WS2 (R-3m) was studied in hybrid DFT (HSE06), where its density of states within about 0.2 eV of the Fermi level equals 0.219 states/eV per atom and its mean Fermi velocity equals 7.353 10⁵ m/s.

BaOsAsO$_{6}$ (P312) was studied in DFT-PBEsol (remark: not the ground state; doubtful: two programs disagree under PBEsol), where its density of states within about 0.2 eV of the Fermi level equals 0.617 states/eV per atom and its largest spin moment on one atom equals 0.725 μB.

Within DFT-PBEsol, MgTiPd$_{2}$ (Fm-3m) is found to have a density of states within about 0.2 eV of the Fermi level of 0.829 states/eV per atom, a mean Fermi velocity of 3.849 10⁵ m/s, a Drude plasma energy (mean over directions) of 4.650 eV and a resistivity times mean free path, ρλ (mean over directions) of 9.137 10⁻¹⁶ Ω m².

AgSnSb (P3m1) was studied in SCAN+rVV10, where its density of states within about 0.2 eV of the Fermi level equals 0.433 states/eV per atom and its mean Fermi velocity equals 10.75 10⁵ m/s.

Within hybrid DFT (HSE06), CrB-type NbB (biaxially strained by -1.6% in the (001) plane) is found to have a density of states within about 0.2 eV of the Fermi level of 0.191 states/eV per atom, a mean Fermi velocity of 6.732 10⁵ m/s, an energy relative to the unstrained cell of 11.83 meV/atom and a mean in-plane stress, positive in tension of -10.75 GPa.

Ag (Fm-3m) was studied in DFT-PBEsol, where its density of states within about 0.2 eV of the Fermi level equals 0.263 states/eV per atom, its mean Fermi velocity equals 14.19 10⁵ m/s, its Drude plasma energy (mean over directions) equals 9.192 eV and its resistivity times mean free path, ρλ (mean over directions) equals 8.368 10⁻¹⁶ Ω m². In experiments on it, the plasma energy is 9 eV.

YAuAgAl (F-43m) was studied in DFT (LDA), where its density of states within about 0.2 eV of the Fermi level equals 0.400 states/eV per atom and its mean Fermi velocity equals 6.887 10⁵ m/s.

Within DFT (LDA), BaCaMg (I4mm) is found to have a density of states within about 0.2 eV of the Fermi level of 1.078 states/eV per atom and a mean Fermi velocity of 3.214 10⁵ m/s.

Gd$_{2}$MnNi$_{2}$ (Immm) was studied in DFT-PBEsol, where its density of states within about 0.2 eV of the Fermi level equals 0.975 states/eV per atom, its spin polarisation near the Fermi level equals 14.11 %, its shear modulus (Hill average) equals 24.57 GPa, its Young's modulus (Hill average) equals 67.56 GPa, its largest spin moment on one atom equals 7.180 μB and its Poisson's ratio (Hill average) equals 0.375.

BaSrAlGe (Amm2) was studied in DFT (LDA), where its density of states within about 0.2 eV of the Fermi level equals 0.685 states/eV per atom and its mean Fermi velocity equals 2.391 10⁵ m/s.

Within rVV10, ordered MoSe$_{0.5}$Te$_{1.5}$ (Pm) (uniaxial strain ∥ [100]: -1.5%) is found to have a density of states within about 0.2 eV of the Fermi level of 0.282 states/eV per atom, an energy relative to the unstrained cell of 1.915 meV/atom and a uniaxial stress, positive in tension of -1.698 GPa.

HfPd (P4/nmm) was studied in HISS, where its density of states within about 0.2 eV of the Fermi level equals 0.480 states/eV per atom.

Within hybrid DFT (HSE06), ZrVW (P4/nmm) (fixed TiVW cell) is found to have a density of states within about 0.2 eV of the Fermi level of 0.813 states/eV per atom.

Within DFT (LDA), Sc$_{2}$SbTe (P4/mmm) is found to have a density of states within about 0.2 eV of the Fermi level of 0.466 states/eV per atom and a mean Fermi velocity of 5.616 10⁵ m/s.

Ti$_{3}$Mo$_{3}$Ge$_{2}$Si (P-62m) (uniaxial strain ∥ [0001]: -1%) was studied in LAK, where its density of states within about 0.2 eV of the Fermi level equals 0.732 states/eV per atom, its energy relative to the unstrained cell equals 1.135 meV/atom and its uniaxial stress, positive in tension equals -2.172 GPa.

YZr$_{2}$Al$_{6}$ (P6/mmm) was studied in hybrid DFT (HSE06), where its density of states within about 0.2 eV of the Fermi level equals 0.281 states/eV per atom, its shear modulus (Hill average) equals 81.08 GPa, its Young's modulus (Hill average) equals 192.6 GPa, its elastic constant C11 equals 213.4 GPa, its elastic constant C12 equals 53.08 GPa and its elastic constant C13 equals 56.47 GPa.

Within AM05, NiCuAl (Amm2) (on the lattice of NiCuGa) is found to have a density of states within about 0.2 eV of the Fermi level of 0.368 states/eV per atom.

Within WC, KBaTa2O6 (Fm-3m) is found to have a density of states within about 0.2 eV of the Fermi level of 0.165 states/eV per atom.

Within TPSS, TaCu$_{2}$ (I4/mmm) is found to have a density of states within about 0.2 eV of the Fermi level of 0.802 states/eV per atom and a mean Fermi velocity of 5.345 10⁵ m/s.

Within DFT (r2SCAN), Ni$_{2}$AgCuIn$_{2}$ (P3m1) (biaxially strained by -1% in the (11-20) plane) is found to have a density of states within about 0.2 eV of the Fermi level of 0.450 states/eV per atom, an energy relative to the unstrained cell of 1.573 meV/atom and a mean in-plane stress, positive in tension of -1.872 GPa.

Within DFT (r2SCAN), CoNi$_{7}$ (Fm-3m) is found to have a density of states within about 0.2 eV of the Fermi level of 1.020 states/eV per atom, a spin polarisation near the Fermi level of -76.68 %, a shear modulus (Hill average) of 107.3 GPa, a Young's modulus (Hill average) of 275.6 GPa, an elastic constant C11 of 301.9 GPa and an elastic constant C12 of 168.8 GPa.

BaNiPF (P4/nmm) (biaxially strained by +1.6% in the (001) plane) was studied in HISS, where its density of states within about 0.2 eV of the Fermi level equals 0.254 states/eV per atom.

Within r²SCAN+SOC, ZrNi$_{5}$ (Cmmm) (uniaxial strain ∥ [010]: -0.8%) is found to have a density of states within about 0.2 eV of the Fermi level of 0.971 states/eV per atom, an energy relative to the unstrained cell of 0.247 meV/atom and a uniaxial stress, positive in tension of -0.962 GPa.

CaAg3Ga2 (Cmmm) (-1% biaxial strain in the (001) plane) was studied in DFT-PBEsol, where its density of states within about 0.2 eV of the Fermi level equals 0.331 states/eV per atom, its energy relative to the unstrained cell equals 1.715 meV/atom and its mean in-plane stress, positive in tension equals -1.486 GPa.